First-principles data

| Formula | Case | Functional | Total magnetic moment per atom [μB/atom] |
|---|---|---|---|
| Pd7Ni5 | (100) film, about 11 Å thick | DFT-LDA | 0.49 |